Simulation summary

According to r2SCAN on r2SCAN+rVV10 geometries, a C atom (in C6H17HfN2O; bonded to 2 H, N and C; 1.1 Å below the adsorbate-free surface's top heavy atom) of the adsorbed product of the step O-Hf(NEtMe)3* + H2O → O-Hf(NEtMe)2(OH)* + HNEtMe (earlier: Hf(NEtMe)4 binds at O-H and loses NEtMe as HNEtMe) on OH-terminated amorphous HfO<sub>2</sub> (6.7 OH nm⁻²) (0.84 nm⁻² coverage) (remark: one small patch, and a learned potential made the glass; the product may have lower forms) has a Bader charge on C in the ground state of 0.40 e, a Bader atomic charge q(C) in the core-hole final state, hole charge counted of -0.72 e and an adsorbate's uptake of Bader electrons in response to core ionisation (overstates the charge transfer) of 0.14.
According to r2SCAN+rVV10, a 3-atom Sn cluster on bare CoSi2(111), ending in a Si-Co-Si trilayer (lowest flat-lying form) has a r<sub>min</sub>(Sn-Sn) within the cluster of 3.11 Å, a closest contact with a surface Co atom of 2.69 Å, a Q<sub>Bader</sub> of the cluster of 1.08 e, a net Hirshfeld spin moment of the cluster of 0.0 μB and a metal–support adhesion energy of the whole cluster, with the free cluster held in its adsorbed shape (positive if bound) of 8.17 eV.
According to LDA, cation–anion codoped Pca2₁ Hf<sub>0.5</sub>Zr<sub>0.5</sub>O<sub>2</sub> (Ta on 12.5% of cation sites, N on 6.25% of anion sites) (fully relaxed, single Hf<sub>14</sub>Zr<sub>14</sub>Ta<sub>4</sub>O<sub>60</sub>N<sub>4</sub> SQS) has a mean static k value at fixed strain of 24.2, a long-axis (a) static dielectric constant, strain-clamped of 21.6, a strain-clamped static dielectric constant ε<sub>bb</sub> of 26.0 and a polar-axis (c) static dielectric constant, strain-clamped of 24.9.
At the PBEsol ΔSCF on r2SCAN+rVV10 geometries level, a surface O atom (bonded to 3 Zr, and to Zr of the adsorbate; 0.8 Å below the adsorbate-free surface's top heavy atom) beside the adsorbed product of the step O-Zr(C5H5)(NMe2)2* + O3 → O-Zr(C5H5)(NMe2)(NMeCH2-OOOH)* (earlier: ZrCp(NMe2)3 binds at O-H and loses NMe2 as HNMe2) on hydroxylated (-111) surface of monoclinic ZrO<sub>2</sub> with 4.5 bridging OH groups per nm² (0.75 nm⁻² coverage) (remark: its lab check passed, but had no case like this; the product may have lower forms) shows an E<sub>B</sub>(O 1s) (adsorbate-free surface E<sub>vac</sub> = 0, calibrated to one experimental line) of 534.77 eV and an O 1s CLS relative to the substrate component of -0.06 eV.
At the r2SCAN ΔSCF on r2SCAN+rVV10 geometries level, a C atom (in C4H13N2OTi; bonded to 3 H and N; one of 4 alike) of the adsorbed product of the step O-Ti(NMe2)3* + H2O → O-Ti(NMe2)2(OH)* + HNMe2 (earlier: Ti(NMe2)4 binds at O-H and loses NMe2 as HNMe2) on hydroxylated (0001) surface of hexagonal La<sub>2</sub>O<sub>3</sub> with 10.0 OH groups per nm² (0.83 nm⁻² coverage) (remark: its lab check passed, but had no case like this; one of several forms of this termination; the surface is metastable, as it has a lower form; the product may have lower forms; a little less sure, as it converged slowly) shows an E<sub>B</sub>(C 1s) (adsorbate-free surface E<sub>vac</sub> = 0, calibrated to one experimental line) of 289.44 eV.
At the r2SCAN level, Y diffusion via vacancies in NiSi<sub>2</sub> in #225 (replacing nickel, with a nickel-site vacancy as its partner) shows a Bader charge on Y at the saddle point of 1.44 e, a transition-state yttrium magnetic moment of 0 μB, a saddle-point relaxation volume of 20.8 Å3, a d<sub>min</sub>(Y-Si) at the TS of 2.61 Å and a d<sub>min</sub>(Y-Ni) at the TS of 2.75 Å.
At the r2SCAN level, an O atom (bonded to 2 In and 1 Ga; 2.60 Å from the defect) at an O vacancy holding one H (charge -1; as H on metal; the missing O was bonded to 2 In and 2 Ga; nearest metals In at 1.9 Å, Ga at 1.9 Å, Ga at 2.1 Å, In at 2.6 Å and Ga at 3.5 Å) in a-In-Ga-O (cation ratio In:Ga = 2:1) (remark: such values missed their lab check; a learned potential made the glass; metals trap two of the electrons, and in HSE06 such forms are almost never as stable as charge +1) shows a NQCC C_Q for ¹⁷O of 4.91 MHz and a η (EFG) of 0.48.
According to RPBE, AlP in #216 (tensile loading in the [100] direction, uniaxial stress state) (remark: past the first instability in r2SCAN) has a true stress σ at a tensile strain of 32.5% of 28.8 GPa, a true stress σ at a tensile strain of 35% of 29.1 GPa, a true stress σ at a tensile strain of 37.5% of 28.8 GPa and a true stress σ at a tensile strain of 40% of 27.1 GPa.
According to optB88-vdW//rev-vdW-DF2, SiH<sub>3</sub>CH<sub>3</sub>* → SiH<sub>2</sub>CH<sub>3</sub>* + H* on I-precovered, Si-terminated tetragonal MoSi<sub>2</sub>(112) (5.6 I/nm²) (periodic surface cell of 1.24 square nanometres) (remark: not checked against measurements; the surface itself rearranges; the layer rearranges into a higher form than its reference, and a lower one may exist; the search may have missed a lower arrangement of the layer) has an energy change of the surface reaction, each species adsorbed on its own of 0.34 eV.
According to PBEsol on HSE06 geometries, the Hg<sub>Al</sub> defect in α-Al<sub>2</sub>O<sub>3</sub> (charge 0, spin 1/2, about C1 symmetry, nucleus: O with 3 Al at 1.80 to 1.92 Å and 1 Hg at 2.09 Å, 2.83 Å from the atom with the most spin) has a ¹⁷O A<sub>iso</sub> of -2.01 MHz, an anisotropic ¹⁷O hyperfine coupling constant b (A∥ = a + 2b) of -6.96 MHz, a ¹⁷O C<sub>Q</sub> of 2.40 MHz and a net unpaired spin inside the atomic Voronoi polyhedron of 0.039 electrons.
According to CCSD(T)//ωB97X-D3(BJ), the gas-phase dissociative ionization e⁻ + B(NMe2) → B + NMe2⁺ (rearranged) + 2 e⁻ (remark: not checked against measurements) has a 0 K thermochemical threshold energy of 10.87 eV.
At the rev-vdW-DF2//r2SCAN+rVV10 level, the reaction O-H* + In(NMe2)3 → O-In(NMe2)2* + HNMe2 (first ligand exchange) on hydroxylated wurtzite ZnO(0001) (5.6 bridging OH nm⁻²) (1.08 nm² simulation cell) (remark: r2SCAN+rVV10 missed its lab check on barriers; a more strongly bound state lies off this path; the polar slab has an unscreened field) shows a forward reaction barrier from the adsorbed state of 0.34 eV and an overall barrier height, largest energy difference between any state and a later, higher one, counting desorption of 0.53 eV.
At the r2SCAN level, an O atom (bonded to 1 Ga and 2 Zn; 3.96 Å from the defect) at interstitial H (charge +1; as a hydroxyl; nearest metals Zn at 2.4 Å, Ga at 2.5 Å, Zn at 2.6 Å, Ga at 2.6 Å and Zn at 2.8 Å) in a-Ga-Zn-O (cation ratio Ga:Zn = 1:5) (remark: not checked against measurements; a learned potential made the glass; without the cell's charged background, about 0.2 eV higher per unit of positive charge; with the core hole its sign may differ) shows an O 1s binding energy shift in the initial-state approximation, relative to the O mean in the pristine film of -0.04 eV and a ΔE<sub>B</sub>(O 1s, initial state) with respect to the same site in the defect-free cell of 0.12 eV.
According to r2SCAN, O<sub>F</sub>-F<sub>i</sub> in fluorite CaF<sub>2</sub> (lowest-energy configuration for each charge state) (remark: the supercell may bias an open shell's anisotropy; not checked against measurements) has a lowest principal value of the defect elastic dipole, q = -1, Fermi energy at the valence-band maximum (expansion positive) of 4.5 eV, a second-largest principal value of the elastic dipole tensor P<sub>ij</sub> at q = -1 with the Fermi level at the valence band edge (positive sign for expansion) of 6.3 eV and a maximum eigenvalue of the elastic dipole tensor P<sub>ij</sub> for q = -1 and E<sub>F</sub> = E<sub>VBM</sub> (positive = expansive) of 6.3 eV.
According to r2SCAN+rVV10//rev-vdW-DF2, the reaction CCHCH2O* → CH2CHC* + O* on Pt(111) (remark: not checked against measurements) has an energy change of the surface reaction, each species adsorbed on its own of -0.28 eV.
At the binary-encounter-Bethe (BEB) theory on Hartree-Fock orbitals with an ωB97M-V threshold level, gaseous InO(OH) (name: hydroxooxoindium) (remark: this method missed its lab check) shows a maximum of the total ionization cross section σ<sub>ion</sub>(E) for electron collisions of 7.80 Å².
At the r2SCAN+rVV10 level, the band of the Ge-O stretch of O bonded to Ge and Hf (mixed with the Hf-O stretch of O bonded to Ge and Hf; the higher in wavenumber of 2 such; one mode per cell) at the reacting site after the step O-H* + Hf(NMe2)4 → O-Hf(NMe2)3* + HNMe2 on Ge(100)-(2×1):H,OH (one of each per dimer, OH at the same end of every dimer in a row) (slab model with a cell area of 1.3 nm²) (remark: the product may have lower forms) shows a contrib. of named motion to band of 50 %.
At the binary-encounter-Bethe (BEB) theory on G0W0 levels//ωB97X-D3(BJ) level, gaseous SiMe3 (name: trimethylsilyl radical) (remark: not checked against measurements) shows an ionization rate constant K<sub>iz</sub> for Maxwellian electrons at T<sub>e</sub> = 2 eV of 6e-16 m³/s, an ionization rate constant K<sub>iz</sub> for Maxwellian electrons at T<sub>e</sub> = 3 eV of 3.8e-15 m³/s, an ionization rate constant K<sub>iz</sub> for Maxwellian electrons at T<sub>e</sub> = 5 eV of 2.1e-14 m³/s and an ionization rate constant K<sub>iz</sub> for Maxwellian electrons at T<sub>e</sub> = 10 eV of 1e-13 m³/s.
According to PBEsol ΔSCF on r2SCAN+rVV10 geometries, a C atom (bonded to 3 H and N; C-N 1.47 Å; one of 4 alike) of intact adsorbed Sn(NMe2)4 on bare (001) surface of C54-TiSi<sub>2</sub> (0.64 nm⁻² coverage) (remark: not checked against measurements; the thin slab distorts; the surface is metastable, as it has a lower form; partly dissociated, with a bond stretched by over 18%; at best metastable, as a reacted form is lower) has a Fermi-referenced carbon 1s binding energy plus the adsorbate-free surface's work function, minus the 1s binding energy of carbon bonded to 3 H and N in gaseous Sn(NMe2)4 of -1.72 eV.
According to r2SCAN ΔSCF on HSE06 geometries, an added Si atom (bonded to 1 C at 1.98 Å and 3 Si at 2.18 to 2.32 Å; 2.0 Å into the 4H-SiC from the interface) at Si on C's site (charge 0; 2.0 Å into the 4H-SiC from the interface) in a stack of SiO<sub>2</sub> on (11-20) 4H-SiC (remark: atoms' shifts narrowly missed their lab check; one small model of the interface; the frozen core made Si's shifts 12% too large in test molecules) has a ΔE<sub>B</sub>(Si 2p) relative to the mean E<sub>B</sub> inside the 4H-SiC without the defect of -1.80 eV.
At the optB88-vdW//rev-vdW-DF2 level, the dissociation step *CH<sub>3</sub>OH → *CH<sub>3</sub> + *OH on O/Mo(110) with 8.0 O atoms per nm² already on the surface (periodic surface cell of 1.12 square nanometres) (remark: not checked against measurements) shows an energy change of the surface reaction, each species adsorbed on its own of -1.18 eV.
According to HISS, N_O + H near the interface of amorphous Al<sub>2</sub>O<sub>3</sub> on amorphous InGaZnO<sub>4</sub> (2.7 Å from interface 1 on the amorphous Al<sub>2</sub>O<sub>3</sub> side) (remark: one site in one model; the passivant doesn't stay bonded at the defect; includes a wider rearrangement of the stack; an unsure charge correction; its depth differs with its charge; the same calculation in HSE06 missed its lab check) has a trap energy E<sub>T</sub> − E<sub>V</sub> for the +6/+5 transition, with respect to the a-InGaZnO<sub>4</sub> valence band of 1.49 eV and a trap energy E<sub>T</sub> − E<sub>V</sub> for the +5/0 transition, with respect to the a-InGaZnO<sub>4</sub> valence band of 2.39 eV.
At the r2SCAN+rVV10 level, the reaction O-Mn(C5H5)* + H2S → O-Mn(SH)* + CpH (co-reactant's ligand exchange; following O-H* + MnCp2 → O-Mn(C5H5)* + CpH; the grafted Mn is bonded to one O and one OH of the surface) on OH-terminated α-cristobalite SiO<sub>2</sub>(101), 4.9 single SiOH/nm² (1.63 nm² simulation cell) (remark: the reference surface isn't in its lowest form; the reference surface relaxed to a lower form) shows a Bader charge of reacting Mn (TS) of 1.40 e, a Bader charge of reacting S (TS) of -0.35 e and a Bader charge of reacting H (TS) of 0.23 e.
At the rev-vdW-DF2//r2SCAN+rVV10 level, TaCl<sub>5</sub> adsorbed on monolayer WSe<sub>2</sub> (freestanding) (not dissociated, surface concentration 0.66E14 cm-2) (remark: not checked against measurements) shows an adsorbate binding energy E<sub>b</sub> (more negative = stronger binding) of -0.43 eV.
According to r2SCAN on r2SCAN+rVV10 geometries, a surface Si atom (bonded to Si and 2 Ge, and to Si of the adsorbate; 1.6 Å below the adsorbate-free surface's top heavy atom) beside reacted Si2H6 (split into SiH3 (on Si) and H4OSi (with OH from the slab, with no bond to the surface)) on Si<sub>0.5</sub>Ge<sub>0.5</sub>(100) with Si–OH and Ge–H on every dimer, alternating sides along the dimer row (0.82 nm⁻² coverage) (remark: one random arrangement of the alloy; other products may be lower) has a Bader charge on Si in the ground state of 0.20 e and a Bader atomic charge q(Si) in the core-hole final state, hole charge counted of -1.10 e.
According to r2SCAN+rVV10, MgCp2 adsorbed on bare TiN(100) (not dissociated, surface concentration 0.86E14 cm-2) (remark: partly dissociated, with a bond stretched by over 18%) has a Bader charge on the adsorbate (net, positive for electron loss) of 0.08 e and a ΔΦ<sub>ads</sub> of 0.24 eV.
According to r2SCAN, a Zn atom (bonded to 4 O; 4.00 Å from the defect) at interstitial H (charge -1; as a hydroxyl; nearest metals Ga at 2.5 Å, Ga at 2.7 Å, Ga at 3.1 Å, Ga at 3.3 Å and Ga at 3.3 Å) in amorphous Ga-Zn oxide (Ga:Zn = 2:1) (remark: such values missed their lab check; a learned potential made the glass; metals trap two of the electrons; includes a lasting rearrangement of the glass) has an electric quadrupole interaction constant C_Q(⁶⁷Zn) of -17.7 MHz and a η (EFG) of 0.70.
According to PBEsol on HSE06 geometries, Al on Si's site next to Cl on C's site in 4H-SiC in P63mc (4H polytype, charge +1, spin 1/2, on the hexagonal site of C and the hexagonal site of Si, about Cs symmetry, nucleus: Al with 3 C at 1.91 Å and 1 Cl at 2.30 Å, part of the defect, 3.88 Å from the atom with the most spin) has a ²⁷Al C<sub>Q</sub> of 28.1 MHz and a net unpaired spin inside the atomic Voronoi polyhedron of 0.000 electrons.
According to r2SCAN+rVV10, a gain peak (mostly the Si-H stretch of SiH bonded to three Si) in the infrared difference spectrum (after less before, reacting groups only, field normal to the surface, 20 cm-1 line width) of the step Si2H6(g) → Si2H5* + H* (at two neighbouring top atoms (bare Si and bare Si)) on Si(111) slab with H atoms on the remaining surface sites (slab model with a cell area of 1.2 nm²) (remark: the product may have lower forms) has a harmonic frequency of 2141 cm^-1.
According to HISS, interstitial oxygen near the interface between amorphous Al<sub>2</sub>O<sub>3</sub> and the underlying amorphous In<sub>3</sub>GaZn<sub>2</sub>O<sub>8</sub> (7.3 Å into the amorphous In3GaZn2O8 from interface 2, bonded to 1 In + 1 O + 1 Zn at charge +2, bonded to 2 In + 2 Zn at charge -2, Fermi level at the VBM of amorphous In3GaZn2O8, against O2 molecules) (remark: one site in one model; not converged with the cell's size; not checked against measurements) has a formation energy, charge state +2 of -2.52 eV.
According to r2SCAN+rVV10, the band of the S-C stretch of CH2 bonded to C and S (one mode per cell) at the reacting site after the step EtSH → SEt* + H* (EtSH dissociates at a bond to H) on clean (0001) surface of ruthenium (slab model with a cell area of 1.0 nm²) (remark: the product may have lower forms) has a mean length of the bonds involved in the stretch of 1.835 Å and a Cartesian interatomic force constant along the bond of 8.2 eV/Å².
At the HSE06 level, interstitial O near the interface of Al2O3 on GaN(0001) (5.9 Å into the GaN from interface 1, the Ga face, (0001), of GaN against Al2O3, bonded to 4 Ga at charge +2, bonded to 3 Ga + 1 N at charge 0) (remark: one site in one model; shallow levels aren't counted; includes a wider rearrangement of the stack; the defect moves or rebonds away from this site) shows a preferred charge state in the p-type limit (Fermi level at the GaN VBM) of 2 e and a stable charge state at the CBM of GaN of 0.00 e.